O(2×2)/Ru(0001) surface with hcp-site O at 1/4 ML coverage, I atom (bonded to Si, and to Ru of the surface) of intact adsorbed SiH2I2, areal coverage of 0.99 per square nanometer by RPBE ΔSCF on r²SCAN+rVV10 geometries (remark: not checked against measurements; at best metastable, as a reacted form is lower) => ΔBE(I 3d5/2) vs. I bonded to Si in SiH2I2(g) (adsorbate-free surface work function Φ added) -2.12 eV